{"formula": "C₈H₁₂N₁₂", "sg": "P2₁/c, no. 14", "xc": "r²SCAN+rVV10 shifted to the HSE06 gap", "refractive index n for 589 nm light polarised almost normal to the a–b plane": 1.69, "refractive index at 589 nm in a direction 9° from the a axis": 1.89, "refractive index n along [010] at λ = 589 nm": 2.07}
{"formula": "BaIn₂Te₄", "sg": "I4/m, no. 87", "xc": "r²SCAN+rVV10 shifted to the HSE06 gap", "no(589 nm)": 3.17, "RI at 589 nm (along c)": 3.52}
{"formula": "CaFe₂Cl₆", "sg": "C2/m, no. 12", "xc": "r²SCAN+U+rVV10 shifted to the HSE06 gap", "principal index of refraction at λ = 589 nm with vibration direction 5° from c": 1.80, "refractive index (589 nm, nearly ⊥ bc plane)": 1.85, "refractive index n along [010] at λ = 589 nm": 1.87}
{"formula": "RbAsSe3", "sg": "P21", "xc": "r²SCAN+rVV10 shifted to the HSE06 gap", "refractive index n along [010] at λ = 589 nm": 2.80, "principal index of refraction at λ = 589 nm with vibration direction 21° from c": 2.93, "refractive index at 589 nm in a direction 31° from the a axis": 3.60}
{"formula": "PuClF", "sg": "P-6m2", "xc": "r²SCAN shifted to the HSE06 gap", "no(589 nm)": 2.29, "RI at 589 nm (along c)": 3.74}
{"formula": "C₁₀H₁₂AgF₄N₂NbO₃", "sg": "Cmme, no. 67", "xc": "r²SCAN+rVV10 shifted to the HSE06 gap", "refractive index at 589 nm for light polarized along a": 1.75, "refractive index n along [010] at λ = 589 nm": 1.87, "RI at 589 nm (along c)": 1.66}
{"formula": "MgMnScS₄", "sg": "C2/c, no. 15", "xc": "r²SCAN shifted to the HSE06 gap", "principal index of refraction at λ = 589 nm with vibration direction 59° from c": 2.00, "refractive index at 589 nm in a direction 16° from the a axis": 2.60, "refractive index n along [010] at λ = 589 nm": 2.69}
{"formula": "Na4MgGe2S6", "sg": "C2", "xc": "r²SCAN shifted to the HSE06 gap", "refractive index at 589 nm in a direction 35° from the a axis": 2.18, "principal index of refraction at λ = 589 nm with vibration direction 18° from c": 2.22, "refractive index n along [010] at λ = 589 nm": 2.26}
{"formula": "Cs₂RbIn₉", "sg": "I4̄m2, no. 119", "xc": "r²SCAN shifted to the HSE06 gap", "no(589 nm)": 3.57, "RI at 589 nm (along c)": 4.40}
{"formula": "MgMnCm₂O₆", "sg": "P2₁/c, no. 14", "xc": "r²SCAN+U shifted to the HSE06 gap", "principal index of refraction at λ = 589 nm with vibration direction 17° from c": 2.28, "refractive index at 589 nm in a direction 18° from the a axis": 2.29, "refractive index n along [010] at λ = 589 nm": 2.30}
{"formula": "CsRb(SH)₂", "sg": "Pm, no. 6", "xc": "r²SCAN+rVV10 shifted to the HSE06 gap", "refractive index at 589 nm in a direction 27° from the a axis": 1.72, "principal index of refraction at λ = 589 nm with vibration direction 14° from c": 1.74, "refractive index n along [010] at λ = 589 nm": 1.74}
{"formula": "RbTl₂MnBr₆", "sg": "P1, no. 1", "xc": "r²SCAN+U+rVV10 shifted to the HSE06 gap", "refractive index at 589 nm in a direction 10° from the a axis": 1.89, "RI (λ = 589 nm, close to the ac-plane normal)": 1.97, "refractive index n for 589 nm light polarised almost normal to the a–b plane": 2.25}
{"formula": "C₁₁H₈N₂", "sg": "P1̄, no. 2", "xc": "r²SCAN+rVV10 shifted to the HSE06 gap", "index of refraction at 589 nm along a principal axis tilted 22° from b": 1.57, "refractive index at 589 nm in a direction 19° from the a axis": 1.95, "principal index of refraction at λ = 589 nm with vibration direction 47° from c": 2.57}
{"formula": "AgMgPO₄", "sg": "P1̄, no. 2", "xc": "r²SCAN shifted to the HSE06 gap", "principal index of refraction at λ = 589 nm with vibration direction 18° from c": 1.76, "index of refraction at 589 nm along a principal axis tilted 35° from b": 1.77, "refractive index at 589 nm in a direction 10° from the a axis": 1.79}
{"formula": "V₂O₅", "sg": "Pbam, no. 55", "xc": "r²SCAN shifted to the HSE06 gap", "refractive index at 589 nm for light polarized along a": 2.26, "refractive index n along [010] at λ = 589 nm": 2.54, "RI at 589 nm (along c)": 2.60, "measured": "V2O5 (Pmmn): refractive index = 2.42"}
{"formula": "C6H4HgN4S2", "sg": "C2/c", "xc": "r²SCAN+rVV10 shifted to the HSE06 gap", "refractive index at 589 nm in a direction 11° from the a axis": 1.83, "refractive index n along [010] at λ = 589 nm": 2.00, "principal index of refraction at λ = 589 nm with vibration direction 18° from c": 2.15}